{"formula": "oxygen vacancy near the a-Al2O3/a-InGaZn4O7 interface", "case": "at a depth of 3.8 Å in amorphous InGaZn4O7 from interface 2, with 1 Ga, 1 In and 1 Zn nearest neighbors", "xc": "r2SCAN", "remark": "one site in one model; the defect moves or rebonds away from this site; a nearby site is lower; a lower state of another sort isn't counted; not converged with the cell's size; a lower structure may be missing; the same calculation in HSE06 missed its lab check", "effective U for charge state +1 [eV]": -0.31}
{"formula": "O_i in a-In-Ga-O (In:Ga = 1:2)", "case": "at a site where it rests at charge 0 as a peroxide ion, with O bonded to Ga at 1.95 Å, In at 2.31 Å, In at 2.54 Å, and O bonded to In at 2.19 Å, In at 2.22 Å, In at 2.49 Å", "xc": "HSE06", "remark": "a learned potential made the glass; not checked against measurements, and a related check on crystals missed; a single hole may be bound too weakly; one site in one model", "effective U of the defect [eV]": 0.14}
{"formula": "self-trapped holes (a peroxide at charge +2) in amorphous In-Ga-Zn oxide (In:Ga:Zn = 1:3:2)", "case": "on atoms within a few Å of an O site at the top of the valence band, originally bonded to Ga at 1.84 Å, Ga at 1.86 Å, Zn at 1.97 Å", "xc": "HSE06 (relaxed in HSE06)", "remark": "a learned potential made the glass; not checked against measurements, and a related check on crystals missed; one site in one model", "effective U of the defect [eV]": -0.38}
{"formula": "interstitial O2 molecule in amorphous In-Ga-Zn oxide (In:Ga:Zn = 1:2:1)", "case": "site bordering a void, geometry at charge 0: spin-triplet O2, one O without metal bonds, the other with d(O–Zn) = 2.32 Å", "xc": "DD-PBE0", "remark": "a learned potential made the glass; not checked against measurements, and a related check on crystals missed; one site in one model", "effective U of the defect [eV]": 0.53}
{"formula": "structural model 2 of the Si(001)/SiO2 interface", "case": "Si dangling bond (backed by three Si, a centre of the Pb family) near the interface, Si side of interface 2, d = 1.3 Å", "xc": "TASK", "remark": "one site in one model; the same calculation in HSE06 failed its lab check", "effective U for charge state 0 [eV]": 1.06}
{"formula": "O-site N dopant in low-density a-InGaZnO4 (4.75 g/cc)", "case": "on O site, pre-defect bond distances to Ga/Zn/In = 1.83/2.00/2.06 Å", "xc": "HSE06", "remark": "a learned potential made the glass; not checked against measurements, and a related check on crystals missed; a single hole may be bound too weakly; one site in one model", "effective U of the defect [eV]": 0.89}
{"formula": "substitutional Si on the C site near the SiO2/4H-SiC(11-20) interface", "case": "on the 4H-SiC side, 3.7 Å from interface 2, site with 4 Si nearest neighbors", "xc": "TASK", "remark": "one site in one model; includes a wider rearrangement of the stack; not converged with the cell's size; its depth differs with its charge; the same calculation in HSE06 missed its lab check", "effective U for charge state +3 [eV]": 0.04, "effective U for charge state +2 [eV]": 1.17, "effective U for charge state +1 [eV]": -0.88}
{"formula": "N_O defect in a-In-Zn-O (In/Zn = 2/1)", "case": "O site with Zn–O = 1.98 Å and In–O = 2.12, 2.12, 2.59 Å before defect formation", "xc": "HSE06 (relaxed in HSE06)", "remark": "a learned potential made the glass; not checked against measurements, and a related check on crystals missed; one site in one model", "effective U of the defect [eV]": -0.09}
{"formula": "V_Si near the HfO2/Si(001) interface", "case": "in Si, 1.7 Å from interface 1 (upper Si(001) face in contact with HfO2), site coordinated by 4 Si", "xc": "HISS", "remark": "one site in one model; includes a wider rearrangement of the stack; not converged with the cell's size; the same calculation in HSE06 missed its lab check", "effective U for charge state +1 [eV]": 1.65, "effective U for charge state 0 [eV]": -1.07}
{"formula": "ordinary near-interfacial Si–Si bond in a SiO2-on-Si0.75Ge0.25(001) stack (Si0.75Ge0.25 strained to a∥ = a_Si)", "case": "1.6 Å from interface 1 on the Si0.75Ge0.25 side, at a site with 1 O and 3 Si nearest neighbours", "xc": "HSE06", "remark": "one site in one model; this method missed its lab check", "effective U for charge state +1 [eV]": -0.82}
{"formula": "O_i defect in amorphous In-Ga-Zn oxide, cation ratio In:Ga:Zn = 2:1:3", "case": "at a site where it rests at charge 0 as a peroxide ion, with O bonded to In at 2.15 Å, In at 2.27 Å, and O bonded to Zn at 1.93 Å, Zn at 2.07 Å", "xc": "r2SCAN", "remark": "a learned potential made the glass; not checked against measurements, and a related check on crystals missed; a single hole may be bound too weakly; one site in one model", "effective U of the defect [eV]": -0.14}
{"formula": "single N-for-O substitution in an amorphous oxide with cation composition In:Ga:Zn = 3:2:1", "case": "site: O, original bonds: O–Ga 1.85 Å, O–Ga 1.88 Å, O–In 2.20 Å", "xc": "DD-PBE0", "remark": "a learned potential made the glass; not checked against measurements, and a related check on crystals missed; a single hole may be bound too weakly; one site in one model", "effective U of the defect [eV]": 0.49}
{"formula": "peroxo defect of charge +2 arising from hole self-trapping in noncrystalline Ga-Zn oxide (Ga:Zn molar ratio 2:1)", "case": "within a few Å of an O site at EV, initial d(O–Zn) = 1.81, 1.84, 1.91 Å", "xc": "HSE06 (relaxed in HSE06)", "remark": "a learned potential made the glass; not checked against measurements, and a related check on crystals missed; one site in one model", "effective U of the defect [eV]": -0.46}
{"formula": "O vacancy near the SiO2/Si0.5Ge0.5(001) interface, Si0.5Ge0.5 coherently strained to Si", "case": "a-SiO2 side, 0.7 Å from interface 2, site with 2 Si nearest neighbors", "xc": "TASK", "remark": "one site in one model; includes a wider rearrangement of the stack; the carrier is trapped on other atoms nearby; not converged with the cell's size; the same calculation in HSE06 missed its lab check", "effective U for charge state -1 [eV]": -1.52}
{"formula": "an O vacancy near the interface of monoclinic HfO2(001) on amorphous SiO2", "case": "6.2 Å into the amorphous SiO2 from interface 1, at a site bonded to 2 Si", "xc": "TASK", "remark": "one site in one model; includes a wider rearrangement of the stack; not converged with the cell's size; the same calculation in HSE06 missed its lab check", "effective U for charge state +1 [eV]": -5.70}
{"formula": "Si dangling bond back-bonded to two Si and one O near the interface of the Al2O3/SiO2/Si(001) stack", "case": "d = 0.5 Å into Si, interface 4: lower Si(001)/SiO2", "xc": "HSE06", "remark": "one site in one model; this method failed its lab check", "effective U for charge state 0 [eV]": 0.86}